First-principles data

optB88-vdW//rev-vdW-DF2 predicts that CuCl adsorbed on the Cl-precovered Al-terminated θ-CuAl₂(001) surface (5.5 Cl atoms/nm²) (1.46 nm² cell) (remark: the same calculation in rev-vdW-DF2 missed its lab check on clean surfaces; the layer rearranges into a higher form than its reference, and a lower one may exist) has an Ead (negative = bound) of -2.71 eV.

RPBE-D3//r2SCAN+rVV10 gives InMe3 adsorbed on amorphous HfO2 with 6.7 OH per nm² (coverage 0.84 per nm², intact) (remark: not checked against measurements; one small patch, and a learned potential made the glass) an energy of adsorption, negative when adsorption is favorable of -0.98 eV.